trigonal SSe3TaW (P3m1, #156), (0001) biaxial strain, ε = -0.75%
functional: optB88-vdW
calculated band gap: 0.00 eV

monoclinic Ge2O8SiSn (C2/m, #12), uniaxial strain ε = -0.5% along [001]
functional: MACE-MPA-0 (machine-learned potential)
volume: 9.9 Å³/atom

tetragonal lead titanate (P4mm, #99), uniaxial strain ε = -3% along [100]
functional: HSE06 hybrid DFT
calculated band gap: 3.24 eV

rhombohedral BiNaSe2 (R-3m, #166)
functional: GW (G₀W₀@PBE)
calculated band gap: 1.71 eV

orthorhombic Mn2NiPt (Pmmm, #47), (001) biaxial strain, ε = +0.5%
functional: DFT-LDA
remark: doubtful
volume: 11.5 Å³/atom

trigonal CdS5SeZn5 (P3m1, #156)
functional: DFT (PBE)
elastic Debye temperature: 304.6 K

tetragonal Pb2ZrTiO6 (PZT 50/50) (P4mm, #99), (001) biaxial strain, ε = -0.5%
functional: PET-OMAD-S (machine-learned potential)
volume: 13.4 Å³/atom

rhombohedral C5Nb2Ta3 (R-3m, #166), (0001) biaxial strain, ε = +1%
functional: DFT (PBE)
density of states within about 0.2 eV of the Fermi level: 0.355 states/eV per atom
energy relative to the unstrained cell: 4.250 meV/atom
mean in-plane stress, positive in tension: 5.888 GPa